Computed values

- amorphous In-Ga-Zn oxide (In:Ga:Zn = 1:3:2), H atom (neighbours Zn at 1.60 Å (which has 3 O), Ga at 1.95 Å (4 O); nearest O at 2.46 and 2.52 Å) at an O vacancy holding one H (charge 0; as H on metal; the missing O was bonded to 2 Ga and 1 Zn; nearest metals Ga at 1.9 Å, Zn at 1.9 Å, Ga at 2.5 Å, Ga at 3.2 Å and In at 3.4 Å): DFT-r2SCAN (remark: not checked against measurements; a learned potential made the glass; this form is never the stable one in HSE06) isotropic ¹H hyperfine coupling 10.2 MHz, principal ¹H hyperfine value (smallest in size) 9.0 MHz, principal ¹H hyperfine value (middle in size) 9.5 MHz, principal ¹H hyperfine value (largest in size) 12.1 MHz
- amorphous In-Zn oxide (In:Zn = 1:5), H atom (neighbours Zn at 1.67 Å (which has 4 O), Zn at 1.73 Å (4 O); nearest O at 2.18 and 2.38 Å) with the most spin in its sphere at interstitial H (charge 0; as H on metal; nearest metals Zn at 1.7 Å, Zn at 1.7 Å, Zn at 2.6 Å, Zn at 2.8 Å and Zn at 2.9 Å): LAK on r²SCAN geometries (remark: a learned potential made the glass; this form is never the stable one in HSE06) isotropic ¹H hyperfine coupling 666 MHz, principal ¹H hyperfine value (smallest in size) 665 MHz, principal ¹H hyperfine value (middle in size) 666 MHz, principal ¹H hyperfine value (largest in size) 667 MHz
- amorphous InGaZnO4 of low density (4.75 g/cm³), H atom (neighbours Zn at 1.77 Å (which has 3 O), In at 1.88 Å (4 O); nearest O at 2.80 and 2.83 Å) at an O vacancy holding one H (charge 0; as H on metal; the missing O was bonded to 1 In, 1 Ga and 1 Zn; nearest metals In at 1.7 Å, Zn at 2.2 Å, Zn at 3.2 Å, In at 3.4 Å and Ga at 3.4 Å): LAK on r²SCAN geometries (remark: not checked against measurements; a learned potential made the glass; this form is never the stable one in HSE06) isotropic ¹H hyperfine coupling 25.2 MHz, principal ¹H hyperfine value (smallest in size) 23.6 MHz, principal ¹H hyperfine value (middle in size) 24.2 MHz, principal ¹H hyperfine value (largest in size) 27.8 MHz
- Ga-Zn-O in the amorphous phase (Ga:Zn at. ratio 1:2), H atom (neighbours Zn at 1.72 Å (which has 5 O), Ga at 1.95 Å (4 O); nearest O at 2.28 and 2.29 Å) with the most spin in its sphere at interstitial H (charge 0; as H on metal; nearest metals Zn at 1.7 Å, Ga at 1.9 Å, Ga at 2.7 Å, Zn at 2.9 Å and Ga at 2.9 Å): LAK on r²SCAN geometries (remark: a learned potential made the glass; the structure isn't a minimum in HSE06; this form is never the stable one in HSE06) isotropic ¹H hyperfine coupling 863 MHz, principal ¹H hyperfine value (smallest in size) 859 MHz, principal ¹H hyperfine value (middle in size) 863 MHz, principal ¹H hyperfine value (largest in size) 866 MHz
- In-Zn-O in the amorphous phase (In:Zn at. ratio 1:1), H atom (neighbours In at 1.83 Å (which has 4 O), In at 2.12 Å (5 O); nearest O at 2.71 and 2.72 Å) at an O vacancy holding two H (charge +1; as two H on metals; the missing O was bonded to 2 In and 1 Zn; nearest metals Zn at 1.8 Å, In at 2.1 Å, In at 2.2 Å, In at 3.2 Å and In at 3.4 Å): LAK on r²SCAN geometries (remark: a learned potential made the glass; the structure isn't a minimum in HSE06; this form is never the stable one in HSE06) isotropic ¹H hyperfine coupling 91 MHz, principal ¹H hyperfine value (smallest in size) 89.0 MHz, principal ¹H hyperfine value (middle in size) 90.0 MHz, principal ¹H hyperfine value (largest in size) 93.0 MHz
- In-Ga-Zn oxide (amorphous, 1:1:2 metal atomic ratio), H atom (neighbours Ga at 1.63 Å (which has 3 O), Zn at 1.90 Å (3 O); nearest O at 2.79 and 2.88 Å; H at 2.27 Å) at an O vacancy holding two H (charge +1; as two H on metals; the missing O was bonded to 1 Ga and 2 Zn; nearest metals Ga at 1.9 Å, Zn at 2.0 Å, Zn at 2.2 Å, Zn at 3.2 Å and Ga at 3.3 Å): HSE06 on r²SCAN geometries (remark: a learned potential made the glass; the structure isn't a minimum in HSE06; this form is never the stable one in HSE06) isotropic ¹H hyperfine coupling 85.5 MHz, principal ¹H hyperfine value (smallest in size) 81.8 MHz, principal ¹H hyperfine value (middle in size) 84.4 MHz, principal ¹H hyperfine value (largest in size) 90.2 MHz
- In-Ga-Zn oxide (amorphous, 5:1:6 metal atomic ratio), H atom (neighbours Zn at 1.67 Å (which has 3 O), Zn at 1.73 Å (4 O); nearest O at 2.38 and 2.52 Å) with the most spin in its sphere at interstitial H (charge 0; as H on metal; nearest metals Zn at 1.7 Å, Zn at 1.7 Å, In at 3.0 Å, Ga at 3.3 Å and Zn at 3.7 Å): HSE06 on r²SCAN geometries (remark: a learned potential made the glass; the structure isn't a minimum in HSE06; this form is never the stable one in HSE06) isotropic ¹H hyperfine coupling 671 MHz, principal ¹H hyperfine value (smallest in size) 668 MHz, principal ¹H hyperfine value (middle in size) 669 MHz, principal ¹H hyperfine value (largest in size) 674 MHz
- non-crystalline Ga2O3, H atom (no metal; nearest O at 2.23 and 2.35 Å) with the most spin in its sphere at interstitial H (charge 0; as unbonded H; nearest metals Ga at 2.4 Å, Ga at 2.7 Å, Ga at 2.8 Å, Ga at 2.9 Å and Ga at 3.0 Å): LAK on r²SCAN geometries (remark: a learned potential made the glass; this form is never the stable one in HSE06) isotropic ¹H hyperfine coupling 1350 MHz, principal ¹H hyperfine value (smallest in size) 1345 MHz, principal ¹H hyperfine value (middle in size) 1350 MHz, principal ¹H hyperfine value (largest in size) 1356 MHz
- In-Zn-O in the amorphous phase (In:Zn at. ratio 5:1), H atom (neighbours In at 1.87 Å (which has 4 O), In at 2.11 Å (5 O), In at 2.19 Å (5 O); nearest O at 2.54 and 2.57 Å) at an O vacancy holding two H (charge +1; as two H on metals; the missing O was bonded to 3 In; nearest metals In at 2.1 Å, In at 2.1 Å, In at 2.2 Å, Zn at 3.3 Å and Zn at 3.4 Å): DFT-r2SCAN (remark: a learned potential made the glass; the structure isn't a minimum in HSE06; this form is never the stable one in HSE06) isotropic ¹H hyperfine coupling 7.3 MHz, principal ¹H hyperfine value (smallest in size) 5.0 MHz, principal ¹H hyperfine value (middle in size) 6.0 MHz, principal ¹H hyperfine value (largest in size) 10.7 MHz
- In-Ga-Zn oxide (amorphous, 1:1:4 metal atomic ratio), H atom (neighbours Zn at 1.72 Å (which has 3 O), Zn at 1.76 Å (4 O); nearest O at 2.41 and 2.44 Å) at interstitial H (charge 0; as H on metal; nearest metals Zn at 1.7 Å, Zn at 1.8 Å, Ga at 3.1 Å, Ga at 3.2 Å and Zn at 3.7 Å): DFT-r2SCAN (remark: a learned potential made the glass; the structure isn't a minimum in HSE06; this form is never the stable one in HSE06) isotropic ¹H hyperfine coupling 630 MHz, principal ¹H hyperfine value (smallest in size) 628 MHz, principal ¹H hyperfine value (middle in size) 629 MHz, principal ¹H hyperfine value (largest in size) 633 MHz
- amorphous Ga-Zn oxide (Ga:Zn = 2:1), H atom (neighbours Ga at 1.54 Å (which has 3 O); nearest O at 2.74 and 2.80 Å) at an O vacancy holding one H (charge 0; as H on metal; the missing O was bonded to 2 Ga and 1 Zn; nearest metals Ga at 1.8 Å, Ga at 2.1 Å, Zn at 2.4 Å, Ga at 3.6 Å and Ga at 3.6 Å): LAK on r²SCAN geometries (remark: not checked against measurements; a learned potential made the glass; it may ionize in a larger cell; this form is never the stable one in HSE06) isotropic ¹H hyperfine coupling 52.1 MHz, principal ¹H hyperfine value (smallest in size) 46.9 MHz, principal ¹H hyperfine value (middle in size) 48.3 MHz, principal ¹H hyperfine value (largest in size) 61.2 MHz
- In-Ga-Zn oxide (amorphous, 3:2:1 metal atomic ratio), H atom (neighbours Ga at 1.57 Å (which has 3 O), Zn at 1.93 Å (4 O); nearest O at 2.43 and 2.63 Å) at an O vacancy holding one H (charge 0; as H on metal; the missing O was bonded to 1 Ga and 3 Zn; nearest metals Zn at 1.7 Å, Ga at 1.8 Å, Zn at 2.0 Å, In at 3.2 Å and Ga at 3.5 Å): HSE06 on r²SCAN geometries (remark: not checked against measurements; a learned potential made the glass; this form is never the stable one in HSE06) isotropic ¹H hyperfine coupling 3.7 MHz, principal ¹H hyperfine value (smallest in size) 2.5 MHz, principal ¹H hyperfine value (middle in size) 2.8 MHz, principal ¹H hyperfine value (largest in size) 5.8 MHz
- amorphous In-Ga-Zn oxide (In:Ga:Zn = 3:1:2), H atom (neighbours In at 2.40 Å (which has 5 O); nearest O at 2.40 and 2.58 Å) with the most spin in its sphere at interstitial H (charge 0; as H on metal; nearest metals In at 2.4 Å, Zn at 2.7 Å, Zn at 2.8 Å, Zn at 3.0 Å and In at 3.1 Å): DFT-r2SCAN (remark: a learned potential made the glass; the structure isn't a minimum in HSE06; this form is never the stable one in HSE06) isotropic ¹H hyperfine coupling 1289 MHz, principal ¹H hyperfine value (smallest in size) 1286 MHz, principal ¹H hyperfine value (middle in size) 1290 MHz, principal ¹H hyperfine value (largest in size) 1291 MHz
- In-Zn-O in the amorphous phase (In:Zn at. ratio 1:2), H atom (neighbours Zn at 1.66 Å (which has 3 O), In at 2.18 Å (5 O); nearest O at 2.35 and 2.47 Å) with the most spin in its sphere at interstitial H (charge 0; as H on metal; nearest metals Zn at 1.7 Å, In at 2.2 Å, Zn at 2.3 Å, Zn at 2.7 Å and In at 3.2 Å): LAK on r²SCAN geometries (remark: a learned potential made the glass; the structure isn't a minimum in HSE06; this form is never the stable one in HSE06) isotropic ¹H hyperfine coupling 745 MHz, principal ¹H hyperfine value (smallest in size) 743 MHz, principal ¹H hyperfine value (middle in size) 744 MHz, principal ¹H hyperfine value (largest in size) 747 MHz
- Ga-Zn-O in the amorphous phase (Ga:Zn at. ratio 1:1), H atom (neighbours Ga at 1.57 Å (which has 3 O); nearest O at 2.78 and 2.79 Å) at an O vacancy holding one H (charge 0; as H on metal; the missing O was bonded to 1 Ga and 3 Zn; nearest metals Ga at 1.9 Å, Zn at 2.4 Å, Zn at 2.6 Å, Ga at 2.8 Å and Zn at 2.9 Å): HSE06 on r²SCAN geometries (remark: not checked against measurements; a learned potential made the glass; this form is never the stable one in HSE06) isotropic ¹H hyperfine coupling 8.7 MHz, principal ¹H hyperfine value (smallest in size) 5.9 MHz, principal ¹H hyperfine value (middle in size) 6.0 MHz, principal ¹H hyperfine value (largest in size) 14.2 MHz
- amorphous In-Ga-Zn oxide (In:Ga:Zn = 1:3:6), H atom (neighbours Zn at 1.70 Å (which has 4 O), Zn at 1.70 Å (4 O); nearest O at 2.38 and 2.62 Å) at interstitial H (charge 0; as H on metal; nearest metals Zn at 1.7 Å, Zn at 1.7 Å, Zn at 2.6 Å, Zn at 3.3 Å and Ga at 3.4 Å): HSE06 on r²SCAN geometries (remark: a learned potential made the glass; the structure isn't a minimum in HSE06; this form is never the stable one in HSE06) isotropic ¹H hyperfine coupling 379 MHz, principal ¹H hyperfine value (smallest in size) 376 MHz, principal ¹H hyperfine value (middle in size) 379 MHz, principal ¹H hyperfine value (largest in size) 381 MHz
- In-Ga-Zn oxide (amorphous, 2:1:3 metal atomic ratio), H atom (neighbours Zn at 1.70 Å (which has 3 O), In at 2.02 Å (4 O), In at 2.32 Å (5 O); nearest O at 2.72 and 2.92 Å) at an O vacancy holding one H (charge 0; as H on metal; the missing O was bonded to 2 In and 1 Zn; nearest metals Zn at 1.8 Å, In at 2.1 Å, In at 2.3 Å, In at 3.4 Å and Zn at 3.4 Å): LAK on r²SCAN geometries (remark: not checked against measurements; a learned potential made the glass; it may ionize in a larger cell; this form is never the stable one in HSE06) isotropic ¹H hyperfine coupling 91 MHz, principal ¹H hyperfine value (smallest in size) 88.0 MHz, principal ¹H hyperfine value (middle in size) 88.0 MHz, principal ¹H hyperfine value (largest in size) 98.0 MHz
- In-Ga-Zn oxide (amorphous, 3:1:1 metal atomic ratio), H atom (neighbours In at 1.91 Å (which has 5 O), Ga at 1.95 Å (4 O); nearest O at 1.99 and 2.27 Å) at interstitial H (charge 0; as H on metal; nearest metals In at 1.9 Å, Ga at 2.0 Å, Zn at 2.4 Å, In at 3.5 Å and Zn at 3.6 Å): DFT-r2SCAN (remark: a learned potential made the glass; the structure isn't a minimum in HSE06; this form is never the stable one in HSE06) isotropic ¹H hyperfine coupling 655 MHz, principal ¹H hyperfine value (smallest in size) 651 MHz, principal ¹H hyperfine value (middle in size) 655 MHz, principal ¹H hyperfine value (largest in size) 659 MHz
- In-Ga-O in the amorphous phase (In:Ga at. ratio 1:2), H atom (neighbours Ga at 1.61 Å (which has 4 O), In at 2.11 Å (3 O); nearest O at 2.44 and 2.56 Å) at an O vacancy holding one H (charge 0; as H on metal; the missing O was bonded to 1 In and 3 Ga; nearest metals Ga at 2.1 Å, In at 2.1 Å, Ga at 2.3 Å, Ga at 2.4 Å and Ga at 3.3 Å): LAK on r²SCAN geometries (remark: not checked against measurements; a learned potential made the glass; this form is never the stable one in HSE06) isotropic ¹H hyperfine coupling 51.2 MHz, principal ¹H hyperfine value (smallest in size) 40.7 MHz, principal ¹H hyperfine value (middle in size) 41.2 MHz, principal ¹H hyperfine value (largest in size) 71.5 MHz
- non-crystalline In2O3, H atom (neighbours In at 1.86 Å (which has 5 O), In at 1.93 Å (5 O); nearest O at 2.47 and 2.51 Å) at an O vacancy holding one H (charge 0; as H on metal; the missing O was bonded to 3 In; nearest metals In at 1.6 Å, In at 2.1 Å, In at 2.4 Å, In at 3.1 Å and In at 3.8 Å): LAK on r²SCAN geometries (remark: not checked against measurements; a learned potential made the glass; this form is never the stable one in HSE06) isotropic ¹H hyperfine coupling 9.7 MHz, principal ¹H hyperfine value (smallest in size) 8.7 MHz, principal ¹H hyperfine value (middle in size) 9.0 MHz, principal ¹H hyperfine value (largest in size) 11.4 MHz
- Ga-Zn-O in the amorphous phase (Ga:Zn at. ratio 5:1), H atom (neighbours Ga at 1.68 Å (which has 2 O), Ga at 1.74 Å (4 O); nearest O at 2.52 and 2.67 Å) at an O vacancy holding one H (charge 0; as H on metal; the missing O was bonded to 3 Ga; nearest metals Ga at 1.6 Å, Ga at 1.8 Å, Ga at 2.3 Å, Ga at 3.4 Å and Ga at 3.5 Å): DFT-r2SCAN (remark: not checked against measurements; a learned potential made the glass; this form is never the stable one in HSE06) isotropic ¹H hyperfine coupling 149 MHz, principal ¹H hyperfine value (smallest in size) 143 MHz, principal ¹H hyperfine value (middle in size) 147 MHz, principal ¹H hyperfine value (largest in size) 157 MHz
- Ga-Zn-O in the amorphous phase (Ga:Zn at. ratio 1:5), H atom (neighbours Zn at 1.77 Å (which has 4 O), Zn at 1.83 Å (3 O); nearest O at 2.49 and 2.50 Å) with the most spin in its sphere at interstitial H (charge 0; as H on metal; nearest metals Zn at 1.8 Å, Zn at 1.8 Å, Zn at 2.6 Å, Zn at 2.7 Å and Zn at 3.1 Å): DFT-r2SCAN (remark: a learned potential made the glass; the structure isn't a minimum in HSE06; this form is never the stable one in HSE06) isotropic ¹H hyperfine coupling 628 MHz, principal ¹H hyperfine value (smallest in size) 626 MHz, principal ¹H hyperfine value (middle in size) 628 MHz, principal ¹H hyperfine value (largest in size) 630 MHz
- In-Ga-Zn oxide (amorphous, 1:2:1 metal atomic ratio), H atom (neighbours Zn at 1.72 Å (which has 4 O); nearest O at 2.29 and 2.31 Å) with the most spin in its sphere at interstitial H (charge 0; as H on metal; nearest metals Zn at 1.7 Å, Ga at 2.3 Å, Ga at 2.6 Å, Ga at 2.9 Å and Ga at 3.0 Å): LAK on r²SCAN geometries (remark: a learned potential made the glass; this form is never the stable one in HSE06) isotropic ¹H hyperfine coupling 1013 MHz, principal ¹H hyperfine value (smallest in size) 1012 MHz, principal ¹H hyperfine value (middle in size) 1013 MHz, principal ¹H hyperfine value (largest in size) 1015 MHz
- In-Ga-Zn oxide (amorphous, 4:1:1 metal atomic ratio), H atom (neighbours In at 1.80 Å (which has 4 O), In at 2.35 Å (4 O); nearest O at 2.66 and 2.70 Å) at an O vacancy holding one H (charge 0; as H on metal; the missing O was bonded to 3 In and 1 Ga; nearest metals In at 2.1 Å, In at 2.4 Å, Ga at 2.6 Å, In at 3.0 Å and In at 3.0 Å): HSE06 on r²SCAN geometries (remark: not checked against measurements; a learned potential made the glass; this form is never the stable one in HSE06) isotropic ¹H hyperfine coupling 44.9 MHz, principal ¹H hyperfine value (smallest in size) 41.8 MHz, principal ¹H hyperfine value (middle in size) 42.7 MHz, principal ¹H hyperfine value (largest in size) 50.1 MHz